Ca3SnO(110) with a SrTiO3(110) overlayer was studied in r²SCAN+rVV10, where its interfacial work of separation equals 1.13 J/m2, its smallest cross-interface atomic separation equals 2.28 Å and its dipole potential step across the interface equals 1.50 eV.
cubic ZrO2(110) with a CdTe(110) overlayer was studied in r²SCAN+rVV10, where its interfacial work of separation equals 0.65 J/m2, its smallest cross-interface atomic separation equals 2.10 Å and its dipole potential step across the interface equals 1.41 eV.
Within r²SCAN+rVV10 with HSE06 band edges, LaPt2(111) on a MgV2O6(001) substrate (remark: this method failed a lab check: a barrier's change between two metals on one substrate) is found to have an n-type SBH of 0.48 eV and a p-type SBH of 3.50 eV.
sulfur occupying germanium or silicon sites at the interface of silicon grown on (001)-oriented Si0.75Ge0.25 (areal density 1.66 × 10¹⁴ cm⁻²) was studied in DFT (r2SCAN) (remark: the alloy is an ordered stand-in), where its segregation energy E_seg from the Si0.75Ge0.25 interior equals 0.01 eV, its E_seg (from bulk Si) equals -0.06 eV and its energy of transfer from bulk Si0.75Ge0.25 to bulk silicon equals 0.06 eV.